rutile titanium dioxide [P4$_2$/mnm, tetragonal], Ir on the Ti site by HSE06 → closest iridium–oxygen distance, charge state +3 1.87 Å, Ir dopant offset from the lattice site at q = +3 0.00 Å, closest iridium–oxygen distance, charge state +2 1.89 Å, Ir dopant offset from the lattice site at q = +2 0.00 Å, closest iridium–oxygen distance, charge state +1 1.91 Å, Ir dopant offset from the lattice site at q = +1 0.01 Å
baddeleyite-type hafnium oxide, Ir on the Hf site by DD-RSH-CAM → closest iridium–oxygen distance, charge state +3 1.89 Å, Ir dopant offset from the lattice site at q = +3 0.12 Å, closest iridium–oxygen distance, charge state +2 1.84 Å, Ir dopant offset from the lattice site at q = +2 0.28 Å, closest iridium–oxygen distance, charge state +1 1.89 Å, Ir dopant offset from the lattice site at q = +1 0.22 Å